Simulation summary

Compound  Case  Theory  Remark  log10 of the uptake rate ratio of Si<sub>3</sub>N<sub>4</sub> to SiO<sub>2</sub> at 150 °C  log10 of the uptake rate ratio of Si<sub>3</sub>N<sub>4</sub> to SiO<sub>2</sub> at 250 °C  log10 of the uptake rate ratio of Si<sub>3</sub>N<sub>4</sub> to SiO<sub>2</sub> at 350 °C
amorphous Si3N4 with 4.3 NH2 and 4.3 NH per nm² versus amorphous SiO2 with 4.1 OH per nm²  initial uptake of HfCl4 with no inhibitor, precursor at 10 Pa  transition-state theory on r2SCAN+rVV10 (no better than guessing on published processes)  this method missed its lab check on sticking probabilities; first steps on ideal surfaces, not a film's selectivity; one patch of a glass that a learned potential made; the slab has a lower form; this approach missed its lab check on selectivity; uptake on Si3N4 may be too high  0.0  0.0  0.0